DFT results

## aqueous [MoO2(C6H5O2)(OH)(H2O)], distorted octahedral, singlet, ligand bound by 1 phenolic O and 1 phenolic OH, protonated at coordinated phenolic O; ligand, in any protonation state: catecholate
B3LYP-D4/C-PCM with no outer waters results
largest harmonic wavenumber: 3819 cm^-1

## water-solvated [Co(HO2)(O2)(H2O)4] complex, octahedral, quintet, ligand bound by 2 O, protonated at O; ligand, in any protonation state: peroxide
B3LYP-D4/C-PCM with no outer waters results
remark: a ligand is largely a radical, so the oxidation state is only formal
largest harmonic wavenumber: 3832 cm^-1

## aqueous [WO2(O2)(OH)]⁻, roughly trigonal bipyramidal, singlet, ligand bound by 2 O; ligand, in any protonation state: peroxide
B3LYP-D4/C-PCM with no outer waters results
largest harmonic wavenumber: 3796 cm^-1

## [Au(NH3)3(OH)]2+ (solvent: water), square-planar geometry, singlet state
B3LYP-D4/C-PCM with no outer waters results
largest harmonic wavenumber: 3747 cm^-1

## [Ni(C3H3NS)(H2O)5]2+ (solvent: water), octahedral, triplet, ligand bound by 1 ring N; ligand, in any protonation state: thiazole
B3LYP-D4/C-PCM with no outer waters results
largest harmonic wavenumber: 3824 cm^-1

## aqueous [Ga(NH3)3(OH)(H2O)2]²⁺, octahedral, singlet
B3LYP-D4/C-PCM with no outer waters results
largest harmonic wavenumber: 3826 cm^-1

## [WO2(HPO4)(OH)(H2O)2]⁻(aq), distorted octahedral, singlet, ligand bound by 1 phosphoryl O, protonated at phosphoryl O; ligand, in any protonation state: phosphate
B3LYP-D4/C-PCM with no outer waters results
largest harmonic wavenumber: 3798 cm^-1

## water-solvated [ReO3Cl(H2O)2] complex, distorted octahedral singlet complex
B3LYP-D4/C-PCM with no outer waters results
largest harmonic wavenumber: 3798 cm^-1

## [Al(C3H2O4)(H2O)4]⁺(aq), octahedral, singlet, ligand bound by 2 carboxyl O; ligand, in any protonation state: malonate
B3LYP-D4/C-PCM with no outer waters results
largest harmonic wavenumber: 3810 cm^-1

## [MgCl(H2O)5]⁺(aq), octahedral coordination, spin singlet
B3LYP-D4/C-PCM with no outer waters results
largest harmonic wavenumber: 3841 cm^-1

## [VF5(OH)]⁻(aq), octahedral coordination, spin singlet
B3LYP-D4/C-PCM with no outer waters results
largest harmonic wavenumber: 3732 cm^-1

## [Fe(C3H4N2)(OH)(H2O)4]2+ (solvent: water), octahedral, sextet, ligand bound by 1 ring N, protonated at ring N; ligand, in any protonation state: imidazole
B3LYP-D4/C-PCM with no outer waters results
largest harmonic wavenumber: 3820 cm^-1

## water-solvated [Cu(C7H5O2)(H2O)2] complex, T-shaped, singlet, ligand bound by 1 carboxyl O; ligand, in any protonation state: benzoate
B3LYP-D4/C-PCM with no outer waters results
largest harmonic wavenumber: 3815 cm^-1

## aqueous [InF6]³⁻, octahedral, singlet
B3LYP-D4/C-PCM with no outer waters results
largest harmonic wavenumber: 437 cm^-1

## aqueous [MoOF5(OH)]²⁻, pentagonal bipyramidal, singlet
B3LYP-D4/C-PCM with no outer waters results
largest harmonic wavenumber: 3755 cm^-1

## [Fe(NH3)6]2+ (solvent: water), octahedral environment, total spin 2
B3LYP-D4/C-PCM with no outer waters results
largest harmonic wavenumber: 3568 cm^-1